First-principles data

## NiSi in Pnma, I trapped at a vacancy of Ni, I next to 5 Ni and 4 Si, one Si atom moved from its own site to a site of Ni
RPBE on rescaled r2SCAN geometries results
remark: not checked against measurements; the lowest interstitial has a host atom off its site, which may take a high barrier to reach; the small cell strains the interstitial, raising its energy
binding energy of interstitial iodine to the vacancy excluding ZPE (positive for attraction): 2.05 eV
E$_b$(I–vacancy) for interstitial I (positive = bound, incl. r²SCAN ZPE): 2.05 eV

## TaN in P-62m, #189, I bound to the Ta vacancy, lowest-energy Ta site, I coordinated by 3 N and 1 Ta
PBEsol on rescaled r2SCAN geometries results
remark: not checked against measurements; the small cell strains the interstitial, raising its energy; includes the vacancy's move to another kind of site
binding energy of interstitial iodine to the vacancy excluding ZPE (positive for attraction): 8.01 eV
E$_b$(I–vacancy) for interstitial I (positive = bound, incl. r²SCAN ZPE): 8.03 eV